Calculated properties

MACE-MPA-0 (machine-learned potential) run on Zr2PdPtCu2In2 (P-4m2), 1 + 1 superlattice finished: cell volume per atom = 18 Å³/atom
PET-OMat-S (machine-learned potential) run on Heusler TaNi2Al finished: cell volume per atom = 13 Å³/atom
PBEsol run on monoclinic HfZrAl (C2/m), (2+2) SL finished: cell volume per atom = 20 Å³/atom
MACE-MPA-0 (machine-learned potential) run on monoclinic Ti2W4MnCo (P21/m), (2+2) SL finished: cell volume per atom = 15 Å³/atom